Crystal & System & Functional & Remark & Result \\
\hline
a-HfO2/a-InGaZnO4 stack & Zn atom (bonded to 4 O at 1.85 to 2.10 Å; 2.1 Å from the defect's centre; 1.4 Å into the amorphous HfO2 from the interface) at an O vacancy with added 2 F (charge 0; 0.8 Å into the amorphous HfO2 from the interface) in a stack & HSE06 ΔSCF & atoms' shifts narrowly missed their lab check; one small model of the interface; includes a wider rearrangement of the stack; atoms move off their sites; the band offset between the layers probably has the wrong sign & ΔEB(Zn 2p) referenced to the average line position inside the a-InGaZnO4 layer without the defect -0.37 eV \\
low-density a-InGaZnO4 model with ρ = 4.75 g·cm⁻³ & Ga atom (bonded to 4 O at 1.83 to 1.89 Å), pristine structure from quench run 4 & r2SCAN & such values missed their lab check; a learned potential made the glass & nuclear quadrupole coupling constant C_Q of ⁷¹Ga 15.0 MHz; EFG tensor asymmetry 0.55 \\
isolated neutral Al–W atom pair & lowest state identified, spin-unrestricted SCF & scalar-relativistic r2SCAN & - & ⟨S^2⟩ at 0.25 Å separation 0.77; ⟨S^2⟩ at 0.3 Å separation 0.76; ⟨S^2⟩ at 0.35 Å separation 0.76; ⟨S^2⟩ at 0.4 Å separation 0.76; ⟨S^2⟩ at 0.45 Å separation 0.75; ⟨S^2⟩ at 0.5 Å separation 1.12 \\
self-trapped holes (a peroxide at charge +2) in amorphous In-Zn oxide (In:Zn = 5:1) & on atoms within a few Å of an O site at the top of the valence band, originally bonded to Zn at 1.97 Å, Zn at 1.99 Å, In at 2.11 Å, In at 2.28 Å & DD-PBE0 & a learned potential made the glass; not checked against measurements, and a related check on crystals missed; one site in one model & (2+/0) transition level below the conduction band 1.22 eV; (2+/0) transition level above the valence band 1.16 eV \\
CH2CHCCH2O/Ru(10-15) & - & rev-vdW-DF2 & - & q_ads (Bader) -0.98 e; adsorption-induced work function change at a coverage of one adsorbate per 1.35 nm² -0.32 eV; highest harmonic wavenumber of the adsorbate 2974 cm⁻¹ \\
amorphous In-Ga-Zn oxide (In:Ga:Zn = 1:2:1) & Zn atom (bonded to 4 O; 3.92 Å from the defect) at an O vacancy (charge 0; the missing O was bonded to 1 In, 2 Ga and 1 Zn; nearest metals In at 1.4 Å, Ga at 1.8 Å, Zn at 2.5 Å, Ga at 2.5 Å and Ga at 3.5 Å) & r2SCAN & such values missed their lab check; a learned potential made the glass & C_Q (e²qQ/h) of ⁶⁷Zn -10.2 MHz; EFG tensor asymmetry 0.69 \\
SiHOC(CH3)(CHC(CH3)(O)) adsorbed on Ni(111) & - & rev-vdW-DF2 & - & shortest C–Ni bond length between adsorbate and surface 2.00 Å; shortest O–Ni bond length between adsorbate and surface 1.98 Å; shortest Si–Ni bond length between adsorbate and surface 2.20 Å; longest intra-adsorbate C-C bond length 1.51 Å; d_max(C-O) within the adsorbate 1.39 Å; O–Si bond length in the adsorbate 1.70 Å \\
isolated neutral Ne–Na atom pair & ΔE = E_pair − ΣE_atom, lowest electronic state identified & scalar-relativistic r2SCAN & not checked against measurements & interaction energy ΔE_int at 0.35 Å 787.0 eV; interaction energy ΔE_int at 0.4 Å 553.8 eV; interaction energy ΔE_int at 0.45 Å 399.7 eV; interaction energy ΔE_int at 0.5 Å 295.9 eV; interaction energy ΔE_int at 0.6 Å 175.4 eV; interaction energy ΔE_int at 0.7 Å 116.2 eV \\
the gas-phase dissociation [ZnCl2]2 → ZnCl2 + ZnCl2 & - & PBE0-D3(BJ)//ωB97X-D3(BJ) & not checked against measurements & bond dissociation energy at 0 K 0.92 eV \\
free-standing (100)-cut membrane of rutile-structured TiO2 (P42/mnm) comprising 6 cationic layers & (2×2) surface cell of 54 Å², 3 HCl adsorbed per side & one-shot HSE06 on r2SCAN+rVV10 orbitals and geometries & not checked against measurements & surface formation energy (mean of both faces, relative to the crystal and free HCl at 0 K) 0.23 J/m²; ΔE per adsorbed HCl with respect to the clean film (negative when adsorption is favored) -0.592 eV \\
gaseous Si(OMe)3(OPh)⁺ & doublet, cation of: trimethoxy(phenoxy)silane & ωB97X-D3(BJ) & - & Hirshfeld spin population on the phenoxo ligand 0.98 \\
Zn at the bcc Mo Σ17 (530)[001] symmetric tilt grain boundary & solute concentration at the boundary of 1 atom/0.87 nm² & r2SCAN & not checked against measurements & surface segregation energy from a substitutional site in bulk Mo, solute at its most stable site on either fracture surface (negative if bound) -1.78 eV \\
the aqueous equilibrium [MoO4]²⁻ + C9H7NO ⇌ [MoO3(C9H6NO)(OH)]²⁻ & ligand, in any protonation state: 8-hydroxyquinolinate & ωB97M-V/SMD//B3LYP-D4 with no outer waters & not checked against measurements, and ωB97M-V/SMD's mean absolute error on binding constants is 8.1 log units & log K at 25 °C -6.3; standard Gibbs energy of reaction (ΔrG°) at 25 °C 36.2 kJ/mol \\
gaseous SiF3(OSiMe3) & name: trifluoro(trimethylsiloxy)silane & ωB97M-V//ωB97X-D3(BJ) & not checked against measurements; the ion is at best metastable; a dipole-bound anion wouldn't show in this basis & EA (adiabatic) -0.68 eV \\
SiO2(101) surface (α-cristobalite) bearing 4.9 OH/nm² as single silanols & reaction O-MoCl4* + AlEt3 → O-MoEtCl3* + AlEt2Cl (ligand swap with a co-reactant; following O-H* + MoCl5 → O-MoCl4* + HCl; the grafted Mo is bonded to one O of the surface), 1.63 nm² simulation cell & rev-vdW-DF2//r2SCAN+rVV10 & not checked against measurements; its electronic state is in doubt & adsorption energy before reaction (negative if bound) -1.01 eV \\
isolated neutral Si–La atom pair & μ < 0 if La is δ−, lowest-energy electronic solution found & scalar-relativistic r2SCAN & - & dipole moment at a separation of 0.25 Å 0.11 D; dipole moment at a separation of 0.3 Å -0.32 D; dipole moment at a separation of 0.35 Å -4.79 D; dipole moment at a separation of 0.4 Å -4.39 D; dipole moment at a separation of 0.45 Å -1.97 D; dipole moment at a separation of 0.5 Å -1.80 D \\
wurtzite AlN with 16.7% Ca and 16.7% Hf on the cation sublattice & (0001) film, +3% biaxial strain, one Al32Ca8Hf8N48 SQS & r2SCAN+rVV10 & - & ECN(N) 3.5; average bond length lav of N 1.968 Å \\
gas-phase dissociative electron attachment e⁻ + SnH2(NMe2)2 → SnH(NMe2)2⁻ + H & - & r2SCAN-D4//ωB97X-D3(BJ) & not checked against measurements & thermodynamic threshold (T = 0 K) 0.80 eV \\
the gas-phase dissociative ionization e⁻ + SeCl(NCO) → Se(NCO)⁺ + Cl + 2 e⁻ & - & ωB97M-V//ωB97X-D3(BJ) & not checked against measurements & thermodynamic threshold (T = 0 K) 11.52 eV \\
Rh_1 on Ir(110) & - & RPBE & the same calculation in r2SCAN+rVV10 missed its lab check on metal adatoms & adatom adsorption energy E_ads (gas-phase atom as zero, negative if bound) -5.002 eV \\
isolated neutral V–Xe atom pair & ΔE = E_pair − ΣE_atom, lowest electronic state identified & scalar-relativistic ωB97M-V & not checked against measurements & interaction energy ΔE_int at 2.2 Å 1.962 eV; interaction energy ΔE_int at 2.4 Å 0.918 eV; interaction energy ΔE_int at 2.6 Å 0.473 eV; interaction energy ΔE_int at 2.8 Å 0.284 eV; interaction energy ΔE_int at 3 Å 0.195 eV \\
gaseous SnCl(NMe2) & name: chloro(dimethylamido)tin & ωB97M-V//ωB97X-D3(BJ) & not checked against measurements & vertical ionization energy 8.43 eV; vertical EA 0.53 eV; EA (adiabatic) 0.88 eV; negative-ion vertical detachment energy 1.48 eV \\
a single Co adatom on Co(0001) with Ti in a quarter of its top layer & - & transition-state theory on RPBE & not checked against measurements; the added element's arrangement is assumed & adatom hop rate per path along the easy diffusion direction at 25 °C 0.74 s⁻¹; adatom hop rate per path along the easy diffusion direction at 100 °C 270 s⁻¹; adatom hop rate per path along the easy diffusion direction at 250 °C 220000 s⁻¹; adatom hop rate per path along the easy diffusion direction at 400 °C 9.3e+06 s⁻¹ \\
isolated neutral Ar–Ru atom pair & lowest state identified, spin-unrestricted SCF & scalar-relativistic r2SCAN & - & twice the total spin projection (2S_z) at 2.2 Å 4; twice the total spin projection (2S_z) at 2.4 Å 4; twice the total spin projection (2S_z) at 2.6 Å 4; twice the total spin projection (2S_z) at 2.8 Å 4; twice the total spin projection (2S_z) at 3 Å 4; twice the total spin projection (2S_z) at 3.25 Å 4 \\